{"compound": "Cu4HfS4", "space_group": "#121", "method": "r2SCAN", "calculated least direct gap slope with log volume [eV]": -3.38, "hydrostatic bulk modulus [GPa]": 80.1}
{"compound": "Y3Pd3Cu", "space_group": "#44", "method": "r2SCAN", "volume [Å³/atom]": 21.2}
{"compound": "CaMg2Ni", "space_group": "Cmcm", "method": "r2SCAN", "remark": "metallic, and in good metals electrons carry most of the heat", "bulk over shear modulus": 2.14, "longitudinal sound speed [km/s]": 5.04, "transverse sound speed [km/s]": 2.71, "mean sound speed [km/s]": 3.02, "Debye temperature [K]": 322, "minimum lattice thermal conductivity [W/(m K)]": 0.75}
{"compound": "Nb5Mo4Mn", "space_group": "#123", "method": "r2SCAN", "shear modulus [GPa]": 68.2, "Young's modulus [GPa]": 183, "Poisson ratio": 0.34, "density [g/cm³]": 9.11, "hydrostatic bulk modulus [GPa]": 191, "universal anisotropy index": 0.87}